Computed values

DFT-PBEsol predicts that the Ir-Ru-Fe-Ni compound Ir₂RuFe₆Ni₃ [No. 65] (remark: doubtful: the cell and its end members may not have kept one structure) has a mixing enthalpy with respect to P4/mmm RuFe₂Ni and P4/mmm IrFe₂Ni of -2.496 meV atom⁻¹.